Calculated properties

AgHBr₃ in P1̄; r2SCAN+SOC; SOC-induced valence-band spin splitting 0.00 meV; coefficient α of the SOC-induced valence-band spin splitting 0.00 eV Å; conduction-band spin splitting 0.00 meV; spin-splitting parameter α of the conduction band 0.00 eV Å
LiHgAs in Fddd; r2SCAN+SOC; SOC-induced valence-band spin splitting 0.00 meV; coefficient α of the SOC-induced valence-band spin splitting 0.00 eV Å; conduction-band spin splitting 0.00 meV; spin-splitting parameter α of the conduction band 0.00 eV Å
C₁₀H₁₇NO₅S in P1̄; r2SCAN+SOC; SOC-induced valence-band spin splitting 0.00 meV; coefficient α of the SOC-induced valence-band spin splitting 0.00 eV Å; conduction-band spin splitting 0.00 meV; spin-splitting parameter α of the conduction band 0.00 eV Å
Cs₄BaP₆O₁₈ in P31c; r2SCAN+SOC; SOC-induced valence-band spin splitting 0.00 meV; conduction-band spin splitting 0.00 meV
LaMg₂MnH₈ in P3̄m1; r2SCAN+SOC; SOC-induced valence-band spin splitting 0.00 meV; coefficient α of the SOC-induced valence-band spin splitting 0.00 eV Å; conduction-band spin splitting 0.00 meV; spin-splitting parameter α of the conduction band 0.00 eV Å
C₉H₈Cl₃NO₂ in P1̄; r2SCAN+SOC; SOC-induced valence-band spin splitting 0.00 meV; coefficient α of the SOC-induced valence-band spin splitting 0.00 eV Å; conduction-band spin splitting 0.00 meV; spin-splitting parameter α of the conduction band 0.00 eV Å
NaLa₂PaN₄ in Fmm2; r2SCAN+SOC; SOC-induced valence-band spin splitting 0.00 meV; coefficient α of the SOC-induced valence-band spin splitting 0.18 eV Å; conduction-band spin splitting 0.00 meV
Na₅BrCl₄ in R3̄m; r2SCAN+SOC; SOC-induced valence-band spin splitting 0.00 meV; coefficient α of the SOC-induced valence-band spin splitting 0.00 eV Å; conduction-band spin splitting 0.00 meV; spin-splitting parameter α of the conduction band 0.00 eV Å
K₃La₂AcS₆ in C2/m; r2SCAN+SOC; SOC-induced valence-band spin splitting 0.00 meV; coefficient α of the SOC-induced valence-band spin splitting 0.00 eV Å; conduction-band spin splitting 0.00 meV; spin-splitting parameter α of the conduction band 0.00 eV Å
K₂Ge₄O₇ in P3̄m1; r2SCAN+SOC; SOC-induced valence-band spin splitting 0.00 meV; coefficient α of the SOC-induced valence-band spin splitting 0.00 eV Å; conduction-band spin splitting 0.00 meV; spin-splitting parameter α of the conduction band 0.00 eV Å
RbAg2SbSe4 in I-42m; r2SCAN+SOC; SOC-induced valence-band spin splitting 0.00 meV; coefficient α of the SOC-induced valence-band spin splitting 0.10 eV Å; conduction-band spin splitting 0.00 meV
La2NHTe in I-4m2; r2SCAN+SOC; SOC-induced valence-band spin splitting 0.00 meV; conduction-band spin splitting 0.00 meV
SrAgAsO₄ in Imma; r2SCAN+SOC; SOC-induced valence-band spin splitting 0.00 meV; coefficient α of the SOC-induced valence-band spin splitting 0.00 eV Å; conduction-band spin splitting 0.00 meV; spin-splitting parameter α of the conduction band 0.00 eV Å
α-BaCu₄S₃; r2SCAN+SOC; SOC-induced valence-band spin splitting 0.00 meV; coefficient α of the SOC-induced valence-band spin splitting 0.00 eV Å; conduction-band spin splitting 0.00 meV; spin-splitting parameter α of the conduction band 0.00 eV Å
NaLiBa2Cl6 in P21/c; r2SCAN+SOC; SOC-induced valence-band spin splitting 0.00 meV; coefficient α of the SOC-induced valence-band spin splitting 0.00 eV Å; conduction-band spin splitting 0.00 meV; spin-splitting parameter α of the conduction band 0.00 eV Å
hexagonal La(OH)₃; r2SCAN+SOC; SOC-induced valence-band spin splitting 0.00 meV; coefficient α of the SOC-induced valence-band spin splitting 0.00 eV Å; conduction-band spin splitting 0.00 meV; spin-splitting parameter α of the conduction band 0.00 eV Å